First-principles data

compound & space group & method & volume-normalized absorption cross section of a small nanosphere in water (400–700 nm) [μm²/μm³] & volume-normalized absorption cross section of a small nanosphere in water (700–1350 nm) [μm²/μm³] \\
\hline
rhombohedral SnTe$_2$ & R$\bar{3}$m & r²SCAN+rVV10 & 16 & 5.6 \\
hexagonal MgTa$_3$B$_8$ & P6/mmm & DFT-r2SCAN & 17 & 3.4 \\
cubic MgTiAgAu & F$\bar{4}$3m & DFT-r2SCAN & 19 & 6.7 \\
tetragonal La$_2$RuRhB$_2$N$_2$ & P$\bar{4}$m2 & DFT-r2SCAN & 19 & 7.8 \\